formula & space group & case & method & remark & unstable stacking-fault energy, also relaxed sideways [mJ/m²] \\
\hline
NiAl & Pm-3m & slip by 1/2[1-11] on (110), under 2% tensile biaxial strain in the plane & PBEsol on r2SCAN geometries & not checked against measurements; the energy rises all the way to the end & 801 \\